Formula & Symmetry & Theory & Reflectance (589 nm) [%] & Refractive index at 589 nm & 589 nm extinction coefficient & 193 nm extinction coefficient \\
\hline
RuNiAu$_5$Al & Pmm2 & DFT-PBEsol & 61.09 & 3.066 & 3.871 & 1.772 \\